First-principles data

We ran r2SCAN on Sr2Pd4InGa3 (P-4m2) and found that its resistivity times mean free path along worst axis is 25.7 ×10⁻¹⁶ Ω m².